DFT results

formula  space group  system  functional  remark  result
amorphous indium gallium zinc oxide with an atomic ratio of In:Ga:Zn = 1:4:1  -  In atom (bonded to 5 O; 2.40 Å from the defect) at interstitial H (charge -1; as a hydroxyl; nearest metals Ga at 2.4 Å, In at 2.4 Å, Ga at 2.6 Å, Ga at 2.7 Å and Ga at 3.3 Å)  r2SCAN  not checked against measurements; a learned potential made the glass; metals trap two of the electrons, and in HSE06 such forms are almost never as stable as charge +1; includes a lasting rearrangement of the glass; without the cell's charged background, about 0.2 eV higher per unit of positive charge; with the core hole its sign may differ  initial-state In 1s binding-energy shift (relative to its element's mean in the defect-free film) 0.32 eV; initial-state In 1s binding-energy shift (relative to the same atom without the defect) 0.63 eV
beta-Ga$_{2}$O$_{3}$  -  native Ga interstitial (Ga$_\text{i}$), N↑ − N↓ equivalent to 1 μB at q = +2 and 0 μB at q = +1  HSE06  one charge is never the lowest (negative U); from an extrapolated curve; such values missed their lab check  relaxation energy (charge +1, from the geometry of charge +2) 0.94 eV; Huang Rhys factor (charge +1, from the geometry of charge +2) 23
amorphous indium gallium zinc oxide with an atomic ratio of In:Ga:Zn = 3:1:2  -  O atom (neighbours Zn at 2.07 Å (which has 4 O), In at 2.15 Å (5 O), In at 2.20 Å (5 O), In at 2.25 Å (5 O); 3.34 Å from the defect) at an O vacancy (charge +2; the missing O was bonded to 3 In and 1 Zn; nearest metals Zn at 1.9 Å, In at 1.9 Å, In at 2.6 Å, In at 2.9 Å and In at 3.0 Å), convolved with a 1 eV broadening function, energies calibrated on the observed peak of ZnO  r2SCAN with a full core hole  not checked against measurements; a learned potential made the glass  peak cross-section of the O K-edge absorption (1st of 3 peaks) 1.49 Mb; peak cross-section of the O K-edge absorption (2nd of 3 peaks) 0.75 Mb; peak cross-section of the O K-edge absorption (3rd of 3 peaks) 0.41 Mb
amorphous InGaZnO$_{4}$ (a-InGaZnO$_{4}$)  -  O atom (bonded to 2 In and 2 Zn at 1.96 to 2.30 Å), quenched sample no. 4, free of defects  HSE06 on r2SCAN geometries  such values missed their lab check; a learned potential made the glass  quadrupole coupling C_Q of ¹⁷O -3.40 MHz
gold cluster (n = 4) on a bare AlN(10$\bar{1}$0) substrate  -  most stable configuration found, no reaction with the surface  rev-vdW-DF2  the same calculation in r2SCAN+rVV10 missed its lab check; a larger cell may hold a lower, longer shape  binding energy per atom against isolated adatoms (positive if bound) 0.73 eV; energy to detach one atom as an isolated adatom 1.10 eV; energy per atom relative to the bulk metal 0.49 eV; binding energy per atom against free atoms (positive if bound) 2.88 eV; energy to split into adsorbed clusters of 2 and 2 atoms 0.31 eV
nitrogen ingress at the (10$\bar{1}$0) face of ruthenium  -  from the most stable adsorbed state of N to its most stable absorbed state at depth ≤ 2.15 Å, at 1.4 atoms/nm²  RPBE + harmonic transition-state theory on rescaled rev-vdW-DF2 geometries and vibrations  -  log10 of the rate constant in s⁻¹ (200 °C) -5.0; log10 of the rate constant in s⁻¹ (300 °C) -1.8; log10 of the rate constant in s⁻¹ (400 °C) 0.4
amorphous SiO2 with 4.1 OH per nm²  -  1,2,4-triazole adsorbed, 1.45 nm² cell  r2SCAN+rVV10  one patch of a glass that a learned potential made; the slab has a lower form  shortest distance from the molecule's N to the surface's H 1.81 Å; shortest distance from the molecule's H to the surface's O 1.92 Å; net Bader charge of the adsorbed molecule 0.07 e
the reaction PF2* → PF* + F* on Al/Co-terminated CoAl(110)  -  -  harmonic transition-state theory on r2SCAN+rVV10//rev-vdW-DF2  the same calculation in rev-vdW-DF2 missed its lab check on barriers; the slab's lower magnetic state isn't used  log10 of the forward rate constant in s⁻¹ (200 °C) 9.6; log10 of the forward rate constant in s⁻¹ (300 °C) 10.2; log10 of the forward rate constant in s⁻¹ (400 °C) 10.6; log10 of the backward rate constant in s⁻¹ (300 °C, per site at unit coverages) 8.9
HfZrO4  Pc  F on O's site, polar orthorhombic phase, Hf and Zr in alternate (001) planes, charge +1, at a 3-fold site of O, C1 symmetry, atom: the defect's F, with 2 Hf, 1 Zr and 2 O as neighbours  HSE06 at r2SCAN's lattice  -  single-atom (Einstein) wavenumber (stiffest axis, with all other atoms held) 426 cm-1
amorphous indium gallium zinc oxide with an atomic ratio of In:Ga:Zn = 4:2:3  -  O atom (bonded to 1 In and 2 Zn; 3.71 Å from the defect) at an O vacancy holding one H (charge -1; as H on metal; the missing O was bonded to 2 In and 2 Zn; nearest metals Zn at 1.8 Å, Zn at 1.9 Å, In at 2.1 Å, In at 2.5 Å and Zn at 3.6 Å)  LAK on r2SCAN geometries  such values missed their lab check; a learned potential made the glass; it may ionize in a larger cell; metals trap two of the electrons, and in HSE06 such forms are almost never as stable as charge +1  quadrupole coupling C_Q of ¹⁷O 4.73 MHz
clean Si0.5Ge0.5(001)-2×1, strained to the lattice of Si (−2.0%)  -  reaction GeH4(g) → GeH3* + H* (dissociative adsorption) at the two atoms of one dimer (bare Si and bare Si), 2.36 nm² cell  rev-vdW-DF2//r2SCAN+rVV10  r2SCAN+rVV10 missed its lab check on barriers; one random arrangement of the alloy  activation barrier (from the adsorbed state) 0.56 eV; transition-state energy (relative to the separated reactants) 0.09 eV; reverse barrier 2.13 eV; overall barrier (largest rise from any state to a later one) 0.56 eV
slab model of the tetragonal ZrO$_{2}$ (101) surface (P42/nmc, free-standing, 5 cation layers)  -  hkl for a 3.6 × 3.6 × 5.2 Å cell, ε$_{biax}$ = +1.5%, bare  one-shot HSE06 on r2SCAN+rVV10 orbitals and geometries  not checked against measurements; it may have no barrier to the lower form; only metastable  surface energy (mean of both faces, relative to the equally strained crystal) 1.21 J/m2; energy relative to the bulk monoclinic (P21/c) phase without strain 463.0 meV per cation